First-principles data

HISS gives an O vacancy near the interface of amorphous Al2O3 on β-Ga2O3(-201) (1.4 Å into the amorphous Al2O3 from interface 1, at a site bonded to 3 Al) (remark: one site in one model; shallow levels aren't counted; a lower structure may be missing) a lowest-formation-energy charge state, E_F at VBM of β-Ga2O3 of 2 e and an equilibrium charge state for E_F at E_C of β-Ga2O3 of 0.00 e.